Computed values

At the r²SCAN ΔSCF on HSE06 geometries level, an O atom (bonded to 2 Al at 1.74 to 1.78 Å with an angle of 121°; 2.4 Å from the defect's centre; 0.4 Å into the amorphous In3GaZn2O8 from the interface) at C on O's site with added H (charge +5; 0.7 Å into the amorphous In3GaZn2O8 from the interface) in a stack of amorphous Al₂O₃/amorphous In₃GaZn₂O₈ heterostructure (remark: atoms' shifts narrowly missed their lab check; one small model of the interface; includes a wider rearrangement of the stack; an unsure alignment; atoms move off their sites) shows a change in the same atom's O 1s binding energy on introducing the defect of -0.73 eV. At the r²SCAN ΔSCF level, an O atom (of a hydroxyl; neighbours Zn at 2.04 Å (which has 4 O), Zn at 2.16 Å (6 O), Zn at 2.19 Å (4 O); H at 0.964 Å; 0.96 Å from the defect) at interstitial H (charge -1; as a hydroxyl; nearest metals Zn at 2.5 Å, Zn at 2.7 Å, Zn at 2.8 Å, Zn at 2.8 Å and Ga at 3.0 Å) in non-crystalline In–Ga–Zn oxide with [In]:[Ga]:[Zn] = 1:1:4 (remark: a learned potential made the glass; metals trap two of the electrons, and in HSE06 such forms are almost never as stable as charge +1; without the cell's charged background, about 0.2 eV higher per unit of positive charge) shows a ΔEB(O 1s) with respect to the pristine-film O average of 0.85 eV. According to HSE06 ΔSCF on r²SCAN+rVV10 geometries, an O atom (in C12H28HfO4; bonded to C and Hf, and to Si of the surface) of reacted Hf(OiPr)4 (split into C9H21HfO3 (on O) and C3H7O (on Si)) on amorphous SiO2 with 4.1 Si-CH3 per nm² (coverage 0.34 per nm²) (remark: not checked against measurements; one small patch, and a learned potential made the glass; other products may be lower) has a core-level O 1s binding-energy shift (relative to O bonded to C and Hf in gaseous Hf(OiPr)4) of 1.22 eV. At the r²SCAN ΔSCF on HSE06 geometries level, an O atom (bonded to 2 Si at 1.61 to 1.62 Å with an angle of 129°; 4.8 Å from the defect's centre; 6.1 Å into the amorphous SiO2 from the other interface) at interstitial H (charge -1; 5.2 Å into the amorphous SiO2 from the interface) in a stack of monoclinic HfO2(001) on amorphous SiO2 (remark: atoms' shifts narrowly missed their lab check; one small model of the interface; includes this model's interface dipole) shows an O 1s binding energy shift with respect to the average peak position within the monoclinic HfO₂ without the defect of 1.14 eV. According to HSE06 ΔSCF on r²SCAN geometries, a hydroxyl's O at interstitial H (charge -1; with two electrons trapped on metals) in amorphous indium-zinc oxide (1:5 In:Zn) (remark: a learned potential made the glass; without the cell's charged background, about 0.2 eV higher per unit of positive charge; most sites may ionize in a larger cell; some sites include a lasting rearrangement of the glass; most sites are probably less stable than at charge +1) has a mean O 1s core-level binding-energy shift over 24 sites (relative to the O mean in the defect-free film) of 1.10 eV, a XPS binding-energy shift of O 1s from the oxygen average in the defect-free film (lowest value among 24 sites) of 0.09 eV, a ΔBE(O 1s) relative to the O mean in the defect-free film (max of 24 sites) of 1.94 eV, a ΔEB(O 1s) averaged over the 8 sites with a first coordination shell of 1 In and 2 Zn, measured from the mean O value in the film without defects of 1.25 eV, an avg. ΔBE(O 1s) (3 sites bonded to 2 Zn, vs. mean O BE of the defect-free film) of 0.63 eV and an avg. ΔBE(O 1s) (11 sites bonded to 3 Zn, vs. mean O BE of the defect-free film) of 1.20 eV. At the PBEsol ΔSCF on r²SCAN+rVV10 geometries level, a surface O atom (bonded to 4 La; 0.6 Å below the adsorbate-free surface's top heavy atom) beside intact adsorbed pyridine on clean h-La₂O₃(0001) surface (θ = 0.83 nm⁻²) (remark: its lab check passed, but had no case like this; the substrate's O line converged slowly; a little less sure, as it converged slowly) shows an O 1s core-level shift with respect to the substrate line of -0.16 eV. According to LAK ΔSCF on r²SCAN geometries, an O atom (neighbours Zn at 1.96 Å (which has 4 O), In at 2.12 Å (6 O), In at 2.22 Å (6 O), In at 2.32 Å (5 O); 2.15 Å from the defect) at an O vacancy (charge 0; the missing O was bonded to 3 In and 1 Zn; nearest metals In at 1.8 Å, Zn at 2.1 Å, In at 2.3 Å, In at 2.3 Å and Ga at 3.3 Å) in non-crystalline In–Ga–Zn oxide with [In]:[Ga]:[Zn] = 2:1:1 (remark: not checked against measurements; a learned potential made the glass) has a ΔEB(O 1s) with respect to the pristine-film O average of -0.48 eV. At the HSE06 ΔSCF on r²SCAN geometries level, the O atom (of those within 4 Å) whose 1s level changes most at an O vacancy (charge +2) in amorphous indium-gallium oxide (2:1 In:Ga) (remark: not checked against measurements; a learned potential made the glass; without the cell's charged background, about 0.2 eV higher per unit of positive charge; some sites aren't minima in HSE06; some sites include a lasting rearrangement of the glass) shows a mean O 1s core-level binding-energy shift over 35 sites (relative to the O mean in the defect-free film) of 0.30 eV, a XPS binding-energy shift of O 1s from the oxygen average in the defect-free film (lowest value among 35 sites) of -1.03 eV, a ΔBE(O 1s) relative to the O mean in the defect-free film (max of 35 sites) of 1.31 eV, a ΔEB(O 1s) averaged over the 11 sites with a first coordination shell of 2 In and 1 Ga, measured from the mean O value in the film without defects of 0.16 eV, a ΔEB(O 1s) averaged over the 7 sites with a first coordination shell of 2 In and 2 Ga, measured from the mean O value in the film without defects of 0.50 eV and an avg. ΔBE(O 1s) (5 sites bonded to 3 In, vs. mean O BE of the defect-free film) of 0.28 eV. At the HSE06 ΔSCF level, an O atom (bonded to 2 Al at 1.84 to 1.85 Å and 1 In at 2.13 Å; 3.7 Å from the defect's centre; 1.6 Å into the amorphous Al2O3 from the interface) at an O vacancy with added 2 H (charge +4; 0.3 Å into the amorphous InGaZn4O7 from the interface) in a stack of amorphous Al₂O₃/amorphous InGaZn₄O₇ heterostructure (remark: atoms' shifts narrowly missed their lab check; one small model of the interface; includes a wider rearrangement of the stack; an unsure alignment; atoms move off their sites; the passivant doesn't stay bonded at the defect) shows an O 1s XPS peak shift toward higher binding energy from the average position inside the amorphous Al₂O₃ before the defect is introduced of 0.74 eV. At the PBEsol ΔSCF on r²SCAN+rVV10 geometries level, an O atom (bonded to H and C) of intact adsorbed tBuCOOH on pristine cobalt (0001) substrate (θ = 1.19 nm⁻²) (remark: not checked against measurements) shows a core-level O 1s binding-energy shift (relative to O bonded to H and C in gaseous tBuCOOH, after adding the adsorbate-free surface's work function) of -1.21 eV. According to PBEsol ΔSCF on r²SCAN geometries, copper-site sodium complexed with copper-site zinc in cuprite (Cu₂O) (charge -1, atom: O with 3 Cu at 1.84 to 1.91 Å, 1 Zn at 2.05 Å and 1 Na at 2.48 Å, 2.1 Å from the defect) (remark: such values missed their lab check; less sure, as charge may have moved towards the hole) has a ΔEB(O 1s) relative to the perfect crystal of -0.99 eV. According to HSE06 ΔSCF on r²SCAN geometries, an O atom (of a hydroxyl; neighbours Zn at 2.10 Å (which has 5 O), In at 2.16 Å (6 O), In at 2.23 Å (5 O); H at 0.977 Å; 0.98 Å from the defect) at interstitial H (charge +1; as a hydroxyl; nearest metals Zn at 2.4 Å, Zn at 2.5 Å, Zn at 2.5 Å, In at 2.6 Å and In at 2.7 Å) in amorphous In-Ga-Zn oxide (In:Ga:Zn = 5:1:3) (remark: a learned potential made the glass; the structure isn't a minimum in HSE06; includes a lasting rearrangement of the glass; without the cell's charged background, about 0.2 eV higher per unit of positive charge) has a ΔEB(O 1s) with respect to the pristine-film O average of 1.68 eV. At the PBEsol ΔSCF on HSE06 geometries level, an O atom (bonded to 3 Zr at 1.99 to 2.24 Å; 2.4 Å from the defect's centre; 0.7 Å into the amorphous ZrO2 from the interface) at an O vacancy (charge -1; spin moment 1 μB; 1.9 Å into the amorphous ZrO2 from the interface) in a stack of amorphous ZrO2 on amorphous Al2O3 (remark: atoms' shifts narrowly missed their lab check; one small model of the interface; the mean of any spin-split line) shows a change in the same atom's O 1s binding energy on introducing the defect of -0.09 eV. At the LAK ΔSCF on r²SCAN geometries level, an O atom (neighbours Ga at 1.80 Å (which has 4 O), Ga at 1.87 Å (4 O), In at 2.13 Å (6 O); 2.96 Å from the defect) at an O vacancy holding one H (charge +1; as H on metal; the missing O was bonded to 1 Ga and 3 Zn; nearest metals Zn at 1.8 Å, Zn at 1.8 Å, Zn at 2.2 Å, Ga at 2.7 Å and Zn at 3.3 Å) in non-crystalline In–Ga–Zn oxide with [In]:[Ga]:[Zn] = 1:1:2 (remark: not checked against measurements; a learned potential made the glass; without the cell's charged background, about 0.2 eV higher per unit of positive charge) shows a ΔEB(O 1s) with respect to the pristine-film O average of 0.93 eV. According to HSE06 ΔSCF, an O atom (bonded to 1 H at 0.98 Å and 2 Al at 1.85 to 1.89 Å; bonded to the added H; 5.1 Å into the amorphous Al2O3 from the interface at the N face (000-1) of GaN) at interstitial H (charge +1; 5.3 Å into the amorphous Al2O3 from the interface at the N face (000-1) of GaN) in a stack of Al₂O₃ on (0001) GaN (remark: atoms' shifts narrowly missed their lab check; one small model of the interface; the glass has partly ordered; includes a wider rearrangement of the stack) has a change in the same atom's O 1s binding energy on introducing the defect of 2.42 eV. According to PBEsol ΔSCF on HSE06 geometries, an O atom (bonded to 1 H at 0.96 Å and 2 In at 2.17 to 2.27 Å; bonded to the added H; 2.7 Å into the amorphous In2O3 from the interface) at an In vacancy with added 3 H (charge +6; 3.0 Å into the amorphous In2O3 from the interface) in a stack of amorphous HfO₂/amorphous In₂O₃ heterostructure (remark: atoms' shifts narrowly missed their lab check; one small model of the interface; includes a wider rearrangement of the stack; an unsure alignment) has a change in the same atom's O 1s binding energy on introducing the defect of 2.33 eV, an initial-state component of the O 1s CLS vs. the same atom in the defect-free cell of 1.20 eV and a final-state component of the O 1s CLS vs. the same atom in the defect-free cell of 1.13 eV. According to r²SCAN ΔSCF, oxygen-site fluorine complexed with magnesium-site sodium in Mg1 O1 (charge 0, atom: O with 5 Mg at 2.00 to 2.09 Å and 1 Na at 2.19 Å, 2.2 Å from the defect) (remark: such values missed their lab check) has a ΔEB(O 1s) relative to the perfect crystal of -0.47 eV, an initial-state O 1s binding-energy shift with respect to the pristine crystal of -0.52 eV and a ΔEB(O 1s) due to final-state effects (vs. the pristine host) of 0.05 eV. At the HSE06 ΔSCF on r²SCAN geometries level, Ca on Hf's site next to interstitial Cu in monoclinic HfO2 (P21/c) (charge +1, atom: O with 1 Cu at 1.82 Å, 2 Hf at 2.11 to 2.19 Å and 1 Ca at 2.32 Å, 1.8 Å from the defect) (remark: such values missed their lab check) shows an O 1s core-level shift relative to the same site in the perfect crystal of 0.84 eV and an O 1s core-level shift with respect to the site-averaged pristine bulk value of 0.58 eV. According to RPBE ΔSCF on r²SCAN+rVV10 geometries, an O atom (bonded to S) of intact adsorbed MeSO3H on Ru(0001) with a quarter monolayer of atomic oxygen adsorbed at hcp hollows in a (2×2) arrangement (θ = 0.99 nm⁻²) (remark: not checked against measurements; at best metastable, as a reacted form is lower) has a core-level O 1s binding-energy shift (relative to O bonded to S in gaseous MeSO3H, 1.43 Å from its heavy neighbour, after adding the adsorbate-free surface's work function) of -1.34 eV. At the RPBE ΔSCF on r²SCAN+rVV10 geometries level, an O atom (bonded to C and Si, and to Cu of the surface) of intact adsorbed SiPh(OMe)3 on pristine copper (111) substrate (θ = 0.67 nm⁻²) (remark: not checked against measurements) shows a core-level O 1s binding-energy shift (relative to O bonded to C and Si in gaseous SiPh(OMe)3, after adding the adsorbate-free surface's work function) of -0.35 eV. At the PBEsol ΔSCF on r²SCAN geometries level, an O atom (bonded to 1 Si at 1.68 Å and 2 Hf at 2.15 to 2.31 Å; bonded to the added Si; 2.1 Å into the monoclinic HfO2(010) from the electrode's outer plane) at Si on Ti's site (0.5 Å outside the electrode's outer plane) in a stack of m-HfO₂(010) with TiN(001) top and bottom electrodes (remark: atoms' shifts narrowly missed their lab check; one small model of the interface; the stack has a lower, rebuilt form) shows a change in the same atom's O 1s binding energy on introducing the defect of 1.00 eV, an initial-state component of the O 1s CLS vs. the same atom in the defect-free cell of 0.51 eV and a final-state component of the O 1s CLS vs. the same atom in the defect-free cell of 0.49 eV. At the r²SCAN ΔSCF on HSE06 geometries level, an O atom (bonded to 2 Al at 1.85 to 2.01 Å and 2 In at 2.24 to 2.37 Å; 1.9 Å from the defect's centre; 0.4 Å into the amorphous Al2O3 from the interface) at an O vacancy (charge +2; 0.1 Å into the amorphous Al2O3 from the interface) in a stack of a-Al₂O₃/bixbyite In₂O₃(001) (remark: atoms' shifts narrowly missed their lab check; one small model of the interface; includes a wider rearrangement of the stack) shows a change in the same atom's O 1s binding energy on introducing the defect of 1.92 eV. At the HSE06 ΔSCF level, an O atom (bonded to 1 H at 1.03 Å and 3 Ga at 1.92 to 2.17 Å; bonded to the added H; 5.6 Å into the β-Ga2O3 from the interface) at an O vacancy with added 2 H (charge +4; 2.5 Å into the β-Ga2O3 from the interface) in a stack of a-Al₂O₃/β-Ga₂O₃(-201) (remark: atoms' shifts narrowly missed their lab check; one small model of the interface; the glass has partly ordered; includes a wider rearrangement of the stack; atoms move off their sites; the passivant doesn't stay bonded at the defect) shows a change in the same atom's O 1s binding energy on introducing the defect of 2.61 eV. At the HSE06 ΔSCF level, an O atom (bonded to 2 Ge at 1.72 to 1.79 Å with an angle of 138°; 3.4 Å from the defect's centre; 0.5 Å into the amorphous GeO2 from the interface) at a Ge dangling bond (backed by three Ge) (charge -1; 0.5 Å into the Ge from the interface) in a stack of Ge(111) with an overlayer of GeO₂ (remark: atoms' shifts narrowly missed their lab check; one small model of the interface) shows a change in the same atom's O 1s binding energy on introducing the defect of -0.32 eV. At the PBEsol ΔSCF on r²SCAN geometries level, germanium-site phosphorus complexed with a vacancy on the oxygen sublattice in alpha-quartz GeO₂ (P3₁21, trigonal) (charge -1, atom: O with 1 P at 1.48 Å, part of the defect) (remark: such values missed their lab check) shows a ΔEB(O 1s) relative to the perfect crystal of -1.33 eV. At the r²SCAN ΔSCF on r²SCAN+rVV10 geometries level, an O atom (in C9H21O3Ti; bonded to C and Ti, and to Zn of the surface) of the adsorbed product of the step O-H* + Ti(OiPr)4 → O-Ti(OiPr)3* + iPrOH on hydroxylated wurtzite ZnO(0001), with 5.6 bridging OH per nm² (coverage 0.92 per nm²) (remark: not checked against measurements; the slab has an unscreened polarization field; the product may have lower forms) shows a ΔEB O 1s vs. gas-phase Ti(OiPr)4 O bonded to C and Ti of -2.22 eV, an initial-state part of the O 1s shift (relative to O bonded to C and Ti in gaseous Ti(OiPr)4) of -1.29 eV and a final-state (screening) part of the O 1s shift (relative to O bonded to C and Ti in gaseous Ti(OiPr)4) of -0.93 eV. At the HSE06 ΔSCF level, an O atom (bonded to 2 Si at 1.60 to 1.69 Å with an angle of 115°; 2.3 Å from the defect's centre; 2.8 Å into the amorphous SiO2 from the interface at the Si face (0001) of 4H-SiC) at interstitial H (charge -1; 3.1 Å into the amorphous SiO2 from the interface at the Si face (0001) of 4H-SiC) in a stack of nitrided SiO₂ on the (0001) and (000-1) faces of 4H-SiC (remark: atoms' shifts narrowly missed their lab check; one small model of the interface) shows a change in the same atom's O 1s binding energy on introducing the defect of -1.93 eV. At the r²SCAN ΔSCF on HSE06 geometries level, an O atom (bonded to 1 Si at 1.64 Å, 1 In at 2.11 Å and 1 Zn at 2.18 Å; 2.9 Å from the defect's centre; 0.4 Å into the amorphous InGaZnO4 from the interface) at N on O's site with added H (charge 0; 0.6 Å into the amorphous InGaZnO4 from the interface) in a stack of a-SiO₂/a-InGaZnO₄ stack (model 2) (remark: atoms' shifts narrowly missed their lab check; one small model of the interface) shows a change in the same atom's O 1s binding energy on introducing the defect of -0.09 eV. At the r²SCAN ΔSCF level, an O atom (neighbours Zn at 1.88 Å (which has 4 O), Zn at 1.97 Å (3 O), Zn at 1.98 Å (4 O), Zn at 2.05 Å (4 O); 2.69 Å from the defect) at an O vacancy holding one H (charge -1; as H on metal; the missing O was bonded to 1 In, 1 Ga and 2 Zn; nearest metals Ga at 1.7 Å, Zn at 1.9 Å, In at 2.1 Å, Zn at 2.2 Å and Zn at 3.4 Å) in amorphous phase of InGaZnO₄ (270 K/ps quench) (remark: not checked against measurements; a learned potential made the glass; metals trap two of the electrons, and in HSE06 such forms are almost never as stable as charge +1; without the cell's charged background, about 0.2 eV higher per unit of positive charge) shows a ΔEB(O 1s) with respect to the pristine-film O average of -0.08 eV. According to r²SCAN ΔSCF, Zr on Sc's site next to Zr on Sc's site in cubic Sc2O3 (Ia-3) (charge -2, on the Sc site with 6 O at 2.08 to 2.16 Å, atom: O with 2 Sc at 2.01 to 2.15 Å and 2 Zr at 2.04 to 2.14 Å, 2.0 Å from the defect) (remark: such values missed their lab check) has a ΔEB(O 1s) relative to the perfect crystal of -0.13 eV, an initial-state O 1s binding-energy shift with respect to the pristine crystal of -0.01 eV and a ΔEB(O 1s) due to final-state effects (vs. the pristine host) of -0.12 eV. According to HSE06 ΔSCF, an O atom (bonded to 2 Si at 1.59 to 1.70 Å with an angle of 161°; 2.4 Å from the defect's centre; 0.4 Å into the Si0.75Ge0.25 from the interface) at a Ge vacancy (charge 0; 2.1 Å into the Si0.75Ge0.25 from the interface) in a stack of SiO₂ on Si₀.₇₅Ge₀.₂₅(001) biaxially strained to the Si lattice constant (remark: atoms' shifts narrowly missed their lab check; one small model of the interface; the alloy is an ordered stand-in; includes this model's interface dipole) has an O 1s XPS peak shift toward higher binding energy from the average position inside the amorphous SiO₂ before the defect is introduced of -1.79 eV. At the LAK ΔSCF on r²SCAN geometries level, an O atom (neighbours Ga at 1.83 Å (which has 4 O), In at 2.15 Å (4 O), In at 2.15 Å (5 O); 2.47 Å from the defect) at interstitial H (charge -1; as H on metal; nearest metals In at 1.9 Å, In at 2.0 Å, In at 2.7 Å, In at 2.9 Å and In at 3.5 Å) in amorphous In-Ga-Zn oxide (In:Ga:Zn = 4:1:1) (remark: not checked against measurements; a learned potential made the glass; usually not the lowest form at this charge; without the cell's charged background, about 0.2 eV higher per unit of positive charge) shows a ΔEB(O 1s) with respect to the pristine-film O average of -0.07 eV.